First-principles data

We ran PBEsol on HSE06 geometries on a palladium substitutional on zinc in B4 ZnO (charge state -1, total spin 1/2, point group approx. Cs) and found that its net spin on all the O atoms is 0.32 electrons, its net spin on all the Pd atoms is 0.61 electrons and its net spin on all the Zn atoms is 0.06 electrons.

We ran HSE06 hybrid DFT on Rh on Sn's site in rutile SnO2 [P42/mnm] (charge 0, spin 1/2, about D2h symmetry) and found that its net spin on all the O atoms is 0.29 electrons, its net spin on all the Rh atoms is 0.72 electrons and its net spin on all the Sn atoms is -0.01 electrons.